1. Mg₆SeTe₅ in C2/m, monoclinic, under uniaxial strain of -2.4% in the [010] direction: TASK conduction-band effective mass 0.28 m0
2. Pd4In3Sn3 in P2/c: GGA-PBEsol near-Fermi-level density of states (DOS, window half-width ≈ 0.4 eV) 0.389 states/eV per atom
3. C₄H₂₄Cl₂N₈NiO₈Te₄ in P1̄, triclinic: HSE net spin moment 0.04 μB per atom
4. Bi₂Sb₂Sc₂Te₉ in Cm, monoclinic: optPBE-vdW (remark: doubtful: it includes the strain energy of another functional's geometry) E_f -0.52 eV/atom
5. Sc6Zn6SnPb2 in C2/m: r²SCAN average volume per atom 19.7 Å³ per atom
6. CuHfZr in P4/nmm, tetragonal: MS-PBEl (remark: doubtful: it includes the strain energy of another functional's geometry) E_f -0.17 eV/atom
7. CdCsLaS₃ in Cmcm, orthorhombic: PET-MAD-S 1.6+D3(BJ) (machine-learned potential) (remark: without LO-TO splitting) highest-frequency Γ mode without LO–TO splitting 284 1/cm
8. Fe₅Ni₇ in C2/m, monoclinic: TM (remark: doubtful: it includes the strain energy of another functional's geometry) E_f -0.03 eV/atom
9. Ta₈V in I4/mmm, tetragonal: GGA-PBEsol a 9.761 Å, unit-cell edge length c 3.251 Å, crystallographic density D_x 16.07 g/cc, ⟨d_NN⟩ 2.783 Å
10. CoIrMgSn in F4̄3m, cubic: MACE-MPA-0 (machine-learned potential) bulk modulus 142 GPa
11. InMnNb₂ in P4/mmm, tetragonal, biaxially strained by -1.5% in the (001) plane: r²SCAN average volume per atom 16.7 Å³ per atom
12. Li₄S₄Zr in I4̄2m, tetragonal: DD-RSH-CAM calculated band-gap energy 4.77 eV
13. Al₄Ni₂TaTi in Pmm2, orthorhombic: PET-OMat-S (machine-learned potential) (remark: without LO-TO splitting) highest-frequency Γ mode without LO–TO splitting 359 1/cm
14. MgMo₂O₈Pb in I4̄, tetragonal: r²SCAN average volume per atom 13.0 Å³ per atom
15. O₈SiSn₂Zn₂ in C2/m, monoclinic: GGA-PBEsol conduction-band effective mass 0.28 m0
16. GaGe₂Ru₃ in P6/mmm, hexagonal: GGA-PBEsol elastic stiffness coefficient c44 81.75 GPa, Hill-averaged Poisson ratio 0.375, v_L (polycrystal) 5.360 km/s, transverse elastic wave velocity in the polycrystal 2.398 km/s, Debye temperature from elastic wave velocities 317.1 K